Simulation summary

Within r2SCAN+rVV10, the reaction O-Ti(C5Me5)(OMe)2* + H2O → O-Ti(C5Me5)(OH)(OMe)* + MeOH (co-reactant's ligand exchange; following O-H* + Ti(C5Me5)(OMe)3 → O-Ti(C5Me5)(OMe)2* + MeOH; the grafted Ti is bonded to one O of the surface) on anatase TiO2(001) ALD starting surface with 4.7 terminal hydroxyls (OH) per nm² (1.28 nm² cell) is found to have a Bader charge of the reacting Ti atom at the transition state of 2.12 e and a Bader charge of the reacting H atom at the transition state of 0.64 e.